freestanding monolayer h-BN, one impact of a neutral 5 eV F atom, incident along the normal, aimed at a point 0.1 Å from the highest B atom, on a line that passes 0.10 Å from B at the top and 1.38 Å from N at the top, slab at 0 K
functional: r²SCAN molecular dynamics
remark: one trajectory, not a mean
greatest depth of the F (below the host's highest atom, negative above it): -1.23 Å
closest approach of the projectile to any B atom: 1.07 Å
closest approach of the projectile to any N atom: 1.92 Å
greatest recoil energy of any of the slab's B atoms: 3.13 eV
greatest recoil energy of any of the slab's N atoms: 0.81 eV